Relaxed structures from a DFT study of C on Sb's site at the Ga core of the 90° Shockley partial in GaSb (F-43m)

They can include metastable forms and reference structures, such as a clean host or a free molecule. Learned potentials proposed many of the starting structures, and made any amorphous part.

The defect in the dipole's cell (CGa288Sb287, charge -1), relaxed in r2SCAN:
576
Lattice="21.2393 -21.3152 0.0118 23.7565 21.3152 -0.032 0 0 17.3492" pbc="T T T"
Sb 22.13 -18.203 0.013
Ga 24.611 -17.31 0.012
Sb 24.495 -14.653 0.008
Sb 16.975 -14.632 0.009
Ga 19.486 -13.74 0.012
Ga 26.964 -13.723 0.003
Sb 11.88 -11.09 0.02
Sb 19.444 -11.076 0.008
Sb 26.926 -11.081 0
Ga 21.957 -10.202 0.005
Sb 29.43 -7.569 -0.005
Sb 21.986 -7.542 0.005
Ga 24.495 -6.655 0.002
Ga 31.924 -6.716 0.017
Ga 9.303 -6.614 0.015
Sb 31.968 -4.062 0.016
Sb 9.215 -3.951 0.017
Sb 24.61 -3.995 0.001
Ga 4.144 -3.108 0.017
Ga 19.66 -3.087 -0.004
Ga 27.12 -3.1 -0.006
Sb 19.993 -0.444 -0.003
Ga 1.235 0.451 0.034
Sb 22.812 3.098 -0.002
Sb 38.351 3.066 0.005
C 15.458 3.253 0.03
Ga 17.39 3.84 0.014
Ga 25.341 4.005 -0.003
Ga 40.85 4.022 -0.01
Sb 17.978 6.523 0.013
Sb 33.091 6.606 0.023
Sb 25.481 6.661 -0.001
Ga 20.455 7.478 0
Ga 28.005 7.542 0.002
Ga 35.624 7.528 -0.006
Sb 20.534 10.148 0.003
Sb 13.129 10.177 -0.015
Sb 28.053 10.207 -0.001
Ga 15.61 11.042 0.025
Ga 23.02 11.071 -0.007
Ga 30.572 11.098 0.012
Sb 23.007 13.738 -0.01
Sb 30.554 13.768 -0.005
Ga 18.054 14.571 -0.015
Ga 25.499 14.642 -0.012
Sb 25.404 17.304 -0.019
Ga 20.403 18.183 -0.017
Sb 3.777 -0.45 0.098
Ga 8.654 0.433 0.085
Ga 33.063 3.91 0.069
Sb 15.584 13.679 0.067
Ga 34.467 -3.266 0.188
Ga 15.053 1.246 0.282
Sb 34.985 -0.685 0.694
Ga 12.769 0.778 1.263
Ga 14.504 4.007 1.682
Sb 37.624 -0.656 1.919
Sb 13.235 -3.844 1.993
Sb 11.976 3.234 1.974
Sb 30.633 -11.106 2.144
Ga 13.177 -6.532 2.091
Ga 15.843 -2.934 2.09
Sb 31.102 -0.503 2.122
Sb 23.719 -0.443 2.148
Sb 16.365 -0.293 2.132
Ga 26.268 0.456 2.093
Ga 42.516 0.474 2.14
Sb 18.989 3.106 2.087
Ga 7.049 4.05 2.124
Ga 21.516 3.989 2.121
Sb 14.396 6.644 2.108
Ga 9.43 7.581 2.088
Ga 16.843 7.558 2.146
Sb 21.653 17.286 2.149
Ga 24.121 18.194 2.148
Sb 18.393 -18.189 2.179
Ga 20.886 -17.289 2.183
Sb 20.756 -14.635 2.177
Sb 28.2 -14.626 2.153
Ga 15.658 -13.787 2.179
Ga 23.253 -13.755 2.174
Sb 15.651 -11.098 2.17
Sb 23.205 -11.099 2.17
Ga 33.136 -10.302 2.163
Ga 10.619 -10.154 2.192
Ga 18.175 -10.191 2.179
Ga 25.697 -10.205 2.172
Sb 33.118 -7.674 2.169
Sb 25.718 -7.553 2.17
Sb 10.637 -7.456 2.178
Sb 18.209 -7.515 2.181
Ga 28.213 -6.677 2.162
Ga 20.742 -6.649 2.175
Sb 5.455 -3.969 2.195
Sb 20.864 -3.987 2.179
Sb 28.303 -4.02 2.163
Ga 38.005 -3.272 2.168
Ga 30.799 -3.164 2.188
Ga 23.391 -3.092 2.167
Ga 7.965 -3.02 2.229
Ga 5.095 0.455 2.246
Ga 18.881 0.457 2.205
Sb 4.61 3.099 2.172
Sb 26.609 3.104 2.15
Ga 36.933 3.863 2.168
Ga 29.185 3.963 2.161
Sb 21.728 6.64 2.161
Sb 29.284 6.639 2.162
Sb 36.883 6.574 2.156
Ga 24.228 7.548 2.162
Ga 31.83 7.506 2.205
Sb 16.855 10.186 2.186
Sb 24.286 10.209 2.164
Sb 31.863 10.203 2.178
Ga 19.325 11.078 2.167
Ga 26.792 11.109 2.163
Sb 19.29 13.726 2.168
Sb 26.781 13.773 2.16
Ga 21.76 14.632 2.159
Ga 29.29 14.681 2.166
Sb 23.778 20.854 2.158
Ga 35.59 -6.821 2.277
Sb 34.282 3.01 2.292
Sb 35.562 -4.189 2.377
Sb 7.688 -0.357 2.409
Ga 33.547 0.442 2.611
Sb 12.706 -0.328 3.809
Sb 15.402 3.137 4.144
Ga 12.097 -2.921 4.204
Sb 41.23 -0.464 4.246
Ga 29.868 0.44 4.244
Ga 38.655 0.452 4.203
Ga 10.748 4.121 4.187
Sb 10.666 6.74 4.249
Sb 24.49 -14.656 4.344
Sb 16.972 -14.646 4.343
Ga 19.486 -13.752 4.344
Ga 26.971 -13.771 4.336
Sb 19.448 -11.089 4.341
Sb 26.913 -11.125 4.337
Ga 29.396 -10.26 4.32
Ga 21.961 -10.212 4.34
Ga 14.394 -10.145 4.327
Sb 21.99 -7.553 4.337
Sb 29.385 -7.626 4.331
Sb 14.411 -7.449 4.297
Ga 31.887 -6.86 4.337
Ga 24.494 -6.658 4.337
Ga 16.948 -6.554 4.332
Sb 31.884 -4.241 4.333
Sb 24.609 -4.002 4.331
Sb 17.025 -3.869 4.322
Ga 19.614 -3.071 4.34
Ga 27.114 -3.111 4.329
Sb 27.379 -0.456 4.302
Ga 1.256 0.461 4.328
Sb 22.788 3.11 4.296
Sb 38.32 3.098 4.322
Sb 8.27 3.227 4.302
Ga 17.894 3.958 4.321
Ga 25.331 4 4.306
Ga 40.847 4.009 4.31
Sb 18.019 6.622 4.325
Sb 25.491 6.665 4.323
Ga 13.168 7.513 4.284
Ga 20.5 7.52 4.332
Ga 35.624 7.514 4.335
Ga 28.018 7.557 4.324
Sb 13.141 10.156 4.317
Sb 20.552 10.175 4.332
Sb 28.078 10.232 4.325
Ga 23.035 11.086 4.334
Ga 30.602 11.147 4.335
Sb 23.008 13.744 4.329
Sb 30.62 13.837 4.326
Ga 18.053 14.588 4.346
Ga 25.497 14.64 4.326
Sb 25.386 17.297 4.318
Ga 20.41 18.198 4.314
Sb 22.138 -18.2 4.352
Ga 24.618 -17.306 4.353
Sb 11.88 -11.099 4.353
Ga 9.39 -6.485 4.354
Sb 39.218 -4.077 4.362
Sb 9.426 -3.773 4.353
Ga 4.115 -3.116 4.351
Sb 3.765 -0.456 4.351
Sb 19.98 -0.433 4.414
Ga 15.187 0.479 4.358
Ga 22.522 0.456 4.353
Sb 30.42 3.06 4.358
Sb 33.085 6.595 4.405
Ga 15.622 11.018 4.363
Sb 15.603 13.647 4.407
Ga 34.292 -3.293 4.543
Ga 33.045 3.898 4.466
Ga 8.807 0.651 4.683
Sb 33.801 -0.699 5.066
Ga 11.099 0.647 5.661
Sb 31.15 -0.676 6.266
Sb 37.665 -0.505 6.434
Ga 42.498 0.458 6.421
Sb 11.833 3.136 6.362
Ga 14.319 3.993 6.407
Ga 9.444 7.57 6.442
Sb 18.37 -18.201 6.516
Ga 20.871 -17.302 6.522
Sb 20.745 -14.644 6.519
Sb 28.205 -14.622 6.518
Ga 23.247 -13.768 6.517
Ga 15.704 -13.734 6.51
Sb 15.673 -11.062 6.492
Sb 23.195 -11.11 6.514
Sb 30.642 -11.111 6.486
Ga 33.142 -10.297 6.502
Ga 10.618 -10.16 6.52
Ga 18.192 -10.17 6.5
Ga 25.688 -10.223 6.505
Sb 33.121 -7.661 6.523
Sb 25.7 -7.573 6.508
Sb 10.634 -7.463 6.519
Sb 18.22 -7.503 6.487
Ga 28.196 -6.717 6.504
Ga 20.753 -6.649 6.502
Ga 13.168 -6.53 6.484
Sb 28.254 -4.071 6.506
Sb 5.434 -4 6.508
Sb 20.872 -3.993 6.494
Sb 13.216 -3.837 6.465
Ga 30.747 -3.281 6.484
Ga 37.963 -3.173 6.509
Ga 23.399 -3.095 6.498
Ga 7.93 -3.044 6.5
Ga 15.81 -2.977 6.542
Sb 23.743 -0.447 6.508
Ga 26.249 0.478 6.49
Sb 4.63 3.116 6.504
Sb 19.101 3.094 6.502
Sb 26.577 3.123 6.49
Ga 21.608 3.983 6.495
Ga 29.136 4.002 6.489
Ga 37.035 3.992 6.528
Ga 7.089 4.058 6.503
Sb 14.337 6.639 6.48
Sb 21.742 6.645 6.5
Sb 29.265 6.667 6.503
Sb 36.948 6.662 6.502
Ga 16.822 7.511 6.501
Ga 24.243 7.542 6.496
Ga 31.805 7.546 6.539
Sb 16.843 10.155 6.531
Sb 24.293 10.203 6.499
Sb 31.853 10.228 6.513
Ga 19.322 11.051 6.502
Ga 26.798 11.095 6.496
Sb 19.298 13.698 6.5
Sb 26.774 13.758 6.492
Ga 21.761 14.64 6.496
Ga 29.279 14.656 6.49
Sb 21.658 17.3 6.488
Ga 24.129 18.207 6.488
Sb 23.808 20.871 6.465
Ga 35.6 -6.813 6.58
Sb 35.568 -4.18 6.649
Sb 7.347 -0.429 6.612
Ga 4.868 0.452 6.556
Ga 18.674 0.454 6.577
Sb 34.512 3.062 6.638
Sb 16.071 -0.321 6.713
Ga 35.236 0.489 6.946
Sb 11.09 -0.404 8.186
Ga 11.717 -2.994 8.546
Ga 30.126 0.448 8.544
Sb 14.441 -7.5 8.632
Sb 27.541 -0.454 8.594
Sb 41.388 -0.466 8.627
Ga 38.903 0.436 8.555
Sb 30.443 3.093 8.637
Ga 10.714 4.077 8.563
Sb 10.659 6.704 8.611
Sb 22.148 -18.201 8.689
Ga 24.635 -17.311 8.689
Sb 24.504 -14.654 8.684
Sb 16.975 -14.631 8.684
Ga 19.485 -13.733 8.687
Ga 26.976 -13.73 8.679
Sb 11.877 -11.09 8.693
Sb 19.439 -11.067 8.681
Sb 26.933 -11.086 8.675
Ga 14.402 -10.179 8.664
Ga 21.956 -10.2 8.68
Ga 29.428 -10.222 8.661
Sb 29.434 -7.576 8.673
Sb 21.982 -7.54 8.68
Ga 24.491 -6.652 8.676
Ga 31.934 -6.739 8.692
Ga 9.303 -6.613 8.689
Ga 16.98 -6.624 8.67
Sb 31.973 -4.079 8.691
Sb 39.208 -4.105 8.654
Sb 17.099 -3.963 8.662
Sb 24.604 -3.99 8.675
Sb 9.217 -3.949 8.689
Ga 4.153 -3.099 8.692
Ga 19.654 -3.101 8.671
Ga 27.116 -3.096 8.668
Sb 20.009 -0.457 8.671
Ga 1.24 0.452 8.711
Ga 22.518 0.457 8.656
Sb 8.292 3.105 8.661
Sb 22.831 3.105 8.673
Sb 38.351 3.065 8.68
Sb 15.501 3.247 8.685
Ga 33.052 3.911 8.743
Ga 17.98 4.049 8.677
Ga 25.353 4.008 8.671
Ga 40.85 4.023 8.665
Sb 33.087 6.606 8.697
Sb 18.059 6.682 8.682
Sb 25.484 6.666 8.674
Ga 13.145 7.533 8.654
Ga 28.007 7.546 8.677
Ga 35.62 7.528 8.668
Ga 20.54 7.558 8.673
Sb 13.134 10.161 8.661
Sb 20.57 10.206 8.677
Sb 28.056 10.21 8.673
Ga 15.614 11.032 8.702
Ga 23.054 11.105 8.668
Ga 30.573 11.1 8.686
Sb 15.585 13.671 8.743
Sb 23.022 13.762 8.665
Sb 30.554 13.77 8.669
Ga 18.054 14.568 8.66
Ga 25.513 14.657 8.663
Sb 25.413 17.315 8.656
Ga 20.403 18.182 8.659
Sb 3.784 -0.443 8.776
Ga 8.62 0.428 8.751
Ga 34.467 -3.27 8.864
Ga 14.956 0.686 8.996
Sb 34.984 -0.688 9.369
Ga 12.677 0.652 10.014
Sb 37.623 -0.659 10.594
Sb 13.229 -3.848 10.674
Sb 11.896 3.14 10.711
Sb 20.757 -14.633 10.849
Sb 28.209 -14.63 10.835
Ga 23.255 -13.755 10.848
Sb 15.649 -11.094 10.843
Sb 23.206 -11.099 10.843
Sb 30.641 -11.118 10.828
Ga 25.698 -10.207 10.844
Sb 25.718 -7.554 10.841
Ga 28.213 -6.676 10.834
Ga 13.173 -6.535 10.766
Sb 28.302 -4.019 10.834
Ga 38.005 -3.276 10.843
Ga 23.386 -3.089 10.843
Ga 15.858 -3.019 10.816
Sb 31.101 -0.505 10.793
Sb 23.72 -0.439 10.827
Ga 26.268 0.46 10.769
Ga 42.518 0.474 10.815
Sb 26.595 3.108 10.841
Ga 36.929 3.864 10.84
Ga 7.084 4.047 10.821
Ga 21.617 3.997 10.849
Ga 29.174 3.965 10.843
Sb 29.28 6.64 10.839
Sb 36.881 6.574 10.829
Sb 21.746 6.653 10.846
Ga 9.442 7.567 10.787
Ga 24.243 7.558 10.843
Sb 24.296 10.218 10.841
Ga 19.326 11.08 10.848
Ga 26.8 11.114 10.84
Sb 19.29 13.728 10.845
Sb 26.786 13.778 10.836
Ga 21.762 14.633 10.836
Ga 29.294 14.685 10.841
Sb 21.654 17.287 10.825
Ga 24.123 18.195 10.822
Sb 23.782 20.855 10.835
Sb 18.397 -18.188 10.851
Ga 20.89 -17.288 10.853
Ga 15.656 -13.785 10.853
Ga 33.149 -10.332 10.859
Ga 10.618 -10.157 10.867
Ga 18.172 -10.184 10.857
Sb 33.125 -7.697 10.85
Sb 10.634 -7.459 10.853
Sb 18.203 -7.507 10.865
Ga 20.739 -6.649 10.851
Sb 5.461 -3.965 10.869
Sb 20.858 -3.988 10.859
Ga 30.8 -3.167 10.856
Ga 7.971 -3.017 10.905
Sb 16.413 -0.406 10.906
Ga 18.907 0.448 10.872
Ga 5.106 0.456 10.929
Sb 4.636 3.103 10.856
Sb 19.125 3.102 10.852
Ga 14.304 4.128 10.892
Sb 14.358 6.738 10.858
Ga 16.85 7.545 10.864
Ga 31.827 7.505 10.881
Sb 16.854 10.18 10.868
Sb 31.861 10.202 10.853
Ga 35.592 -6.828 10.953
Sb 34.277 3.011 10.963
Sb 35.562 -4.194 11.051
Sb 7.7 -0.353 11.096
Ga 33.545 0.442 11.283
Sb 12.698 -0.372 12.553
Ga 12.088 -2.958 12.901
Sb 41.229 -0.465 12.919
Ga 29.868 0.44 12.915
Ga 38.654 0.453 12.876
Sb 10.678 6.71 12.946
Sb 22.139 -18.2 13.023
Ga 24.619 -17.307 13.026
Sb 24.491 -14.657 13.018
Sb 16.971 -14.645 13.015
Ga 19.485 -13.752 13.016
Ga 26.972 -13.772 13.014
Sb 11.88 -11.1 13.028
Sb 19.447 -11.089 13.014
Sb 26.913 -11.125 13.009
Ga 29.396 -10.258 12.994
Ga 21.96 -10.212 13.012
Ga 14.393 -10.145 13.003
Sb 21.989 -7.553 13.011
Sb 29.384 -7.625 13.002
Sb 14.41 -7.45 12.976
Ga 31.886 -6.859 13.007
Ga 24.494 -6.658 13.008
Ga 16.949 -6.564 13.036
Ga 9.387 -6.494 13.032
Sb 31.884 -4.241 13.003
Sb 39.217 -4.079 13.038
Sb 24.609 -4.002 13.003
Sb 9.419 -3.785 13.033
Ga 4.118 -3.116 13.026
Ga 19.613 -3.071 13.024
Ga 27.113 -3.109 13
Sb 3.773 -0.455 13.031
Sb 27.379 -0.455 12.977
Ga 1.261 0.46 13.005
Ga 22.526 0.457 13.035
Sb 22.786 3.111 13.049
Sb 30.42 3.06 13.032
Sb 38.319 3.098 12.992
Sb 8.279 3.231 13.028
Ga 17.895 3.955 13.022
Ga 25.33 4 13.018
Ga 40.847 4.009 12.98
Ga 10.777 4.078 12.96
Sb 18.015 6.618 13.038
Sb 25.491 6.664 13.008
Ga 20.497 7.519 13.013
Ga 35.624 7.513 13.01
Ga 28.018 7.556 13.004
Sb 13.138 10.154 13.044
Sb 20.551 10.173 13.012
Sb 28.077 10.231 13.004
Ga 15.621 11.013 13.05
Ga 23.034 11.085 13.01
Ga 30.601 11.144 13.012
Sb 23.008 13.744 13.006
Sb 30.618 13.833 13.003
Ga 18.052 14.585 13.025
Ga 25.497 14.639 13.001
Sb 25.388 17.297 12.993
Ga 20.409 18.197 12.989
Sb 17.027 -3.882 13.06
Sb 19.987 -0.432 13.097
Ga 15.188 0.458 13.068
Sb 15.402 3.126 13.127
Ga 33.045 3.897 13.14
Sb 33.085 6.595 13.08
Ga 13.168 7.509 13.071
Sb 15.603 13.643 13.084
Ga 34.292 -3.292 13.215
Ga 8.83 0.656 13.379
Sb 33.801 -0.698 13.738
Ga 11.112 0.663 14.39
Sb 31.15 -0.674 14.937
Sb 37.666 -0.504 15.108
Ga 42.496 0.458 15.093
Sb 11.963 3.115 15.118
Ga 9.441 7.57 15.122
Sb 23.805 20.869 15.137
Sb 18.366 -18.201 15.186
Ga 20.866 -17.304 15.191
Sb 20.743 -14.645 15.19
Sb 28.2 -14.618 15.198
Ga 23.243 -13.767 15.189
Ga 15.705 -13.736 15.183
Sb 15.674 -11.064 15.167
Sb 23.193 -11.11 15.186
Sb 30.636 -11.108 15.16
Ga 33.127 -10.266 15.196
Ga 10.62 -10.161 15.197
Ga 18.195 -10.181 15.18
Ga 25.685 -10.222 15.176
Sb 25.699 -7.572 15.179
Sb 33.114 -7.637 15.203
Sb 10.636 -7.464 15.197
Sb 18.227 -7.516 15.175
Ga 28.194 -6.714 15.174
Ga 20.756 -6.649 15.179
Ga 13.172 -6.534 15.166
Sb 28.254 -4.07 15.177
Sb 5.431 -4.003 15.184
Sb 20.877 -3.993 15.173
Sb 13.219 -3.842 15.161
Ga 30.745 -3.278 15.153
Ga 37.963 -3.17 15.184
Ga 23.405 -3.099 15.174
Ga 7.928 -3.049 15.18
Sb 23.745 -0.452 15.189
Ga 4.882 0.449 15.238
Ga 18.66 0.468 15.241
Ga 26.251 0.474 15.168
Sb 4.611 3.111 15.184
Sb 26.591 3.119 15.181
Ga 21.505 3.979 15.224
Ga 29.146 4.001 15.171
Ga 37.038 3.992 15.201
Ga 7.061 4.061 15.197
Sb 14.361 6.521 15.232
Sb 21.721 6.634 15.185
Sb 29.269 6.666 15.18
Sb 36.949 6.661 15.176
Ga 16.801 7.502 15.223
Ga 24.227 7.533 15.177
Ga 31.807 7.545 15.216
Sb 16.839 10.146 15.214
Sb 24.283 10.195 15.176
Sb 31.855 10.227 15.19
Ga 19.315 11.042 15.183
Ga 26.79 11.089 15.174
Sb 19.296 13.691 15.178
Sb 26.769 13.753 15.168
Ga 21.757 14.636 15.173
Ga 29.276 14.653 15.166
Sb 21.656 17.297 15.163
Ga 24.127 18.204 15.162
Ga 35.598 -6.808 15.255
Sb 35.568 -4.176 15.322
Ga 15.795 -2.915 15.266
Sb 7.367 -0.432 15.301
Sb 18.959 3.111 15.275
Sb 34.515 3.063 15.31
Sb 16.057 -0.234 15.45
Ga 35.236 0.489 15.618
Ga 14.548 3.826 15.633
Sb 11.138 -0.399 16.89
Ga 11.713 -2.996 17.232
Ga 30.13 0.446 17.22
Ga 38.903 0.438 17.228
Ga 10.695 4.083 17.215
Ga 14.405 -10.183 17.34
Ga 29.419 -10.214 17.329
Sb 14.446 -7.504 17.311
Ga 16.98 -6.618 17.346
Sb 39.209 -4.103 17.329
Sb 17.107 -3.954 17.339
Sb 27.545 -0.458 17.27
Sb 41.388 -0.465 17.3
Ga 22.505 0.45 17.33
Sb 8.283 3.106 17.336
Sb 30.458 3.09 17.312
Sb 10.668 6.713 17.279
Ga 13.161 7.553 17.325
